| compound | space group | case | method | remark | magnetization M [Bohr magnetons per atom] |
|---|---|---|---|---|---|
| orthorhombic Y2Co2In intermetallic | No. 71 | - | r²SCAN | - | 0.39 |
| monoclinic rubidium rhodium oxide (Rb4RhO4) | No. 12 | - | GGA-PBEsol | - | 0.33 |
| cubic cobalt nitride (Co8N) | No. 225 | strained +1.5% in shear between [001] and [110] | r²SCAN | - | 1.51 |
| FeNaCs2Cl6 double perovskite | No. 225 | strained +0.75% in shear between [001] and [110] | B1WC | - | 0.50 |
| tetragonal FePdPt2 intermetallic | No. 123 | [110] axis strained uniaxially by -1.5% | N12 | - | 1.05 |
| tetragonal manganese zinc cobalt selenide (MnZn2CoSe4) | No. 111 | - | TM | - | 1.00 |
| Ti2CuPd5 | I4/mmm | -3.6% biaxial strain in the (001) plane | GGA-PBEsol | doubtful: two programs disagree under PBEsol | 0.12 |
| GdSnN | P4/nmm | - | PBEsol+SOC | - | 2.18 |
| monoclinic NiCuGe3O8 | No. 8 | -1.5% (100) biaxial strain | vdW-DF-C09 | - | 0.15 |
| rhombohedral lanthanum iridium oxide (La6IrO12) | No. 148 | [0001] axis strained uniaxially by +1.6% | r²SCAN | - | 0.16 |
| FeSnF6 | R-3 | - | vdW-DF | - | 0.51 |
| Dy2AsO2 | I4/mmm | on the lattice of Sc2AsO2 | mBEEF | - | 1.99 |